Formula; Symmetry; System; Functional; Remark; Electron work function [eV]
Sc5SbSe4; Immm; (010) surface, 9.7 Å film; r²SCAN; -; 3.11
W2O3I4; C2/m; 2D sheet, 2-layer-thick film; SCAN+rVV10; -; 4.84
Ba3Au (11-20) surface; R-3m; d_slab = 6.9 Å; HSE06; -; 2.35
BaPtPdIn2 (100) surface; P4/nmm; d_slab = 4.7 Å; MS0; -; 2.80
MgLa2Al (110) surface; Fm-3m; d_slab = 8.1 Å; PBEsol; -; 3.33
Ga5Al7 (100) surface; C2/m; d_slab = 13.1 Å; PBEsol; -; 4.24
Mg2ScZn (100) surface; I4/mmm; d_slab = 11.3 Å; HSE06; -; 3.65
AuNiBi2 (10-10) surface; P-3m1; d_slab = 11.3 Å; vdW-DF3-opt1; -; 4.32
Ta3Mo2Rh; Cmmm; (010) surface, 13.4 Å film; PBEsol; -; 4.84
CaAg3In (100) surface; I4mm; d_slab = 4.1 Å; r²SCAN; -; 3.50
Pt5Al (100) surface; C2/m; d_slab = 17.2 Å; r²SCAN; -; 5.35
AgIn5; -; (110) film, about 9 Å thick; LDA; -; 4.26
MgIrP (010) surface; P21/c; d_slab = 7.7 Å; PBEsol; -; 4.37
HfGe2BiO8; -; (100) film, about 10 Å thick, with S for the outermost O; HSE06; -; 6.53
Ba2Cu3Se2O2 (100) surface; I4/mmm; d_slab = 6.0 Å; HSE06; doubtful; 4.10
LaIrNi2 (11-20) surface; R3m; d_slab = 8.4 Å; HISS+SOC; -; 3.42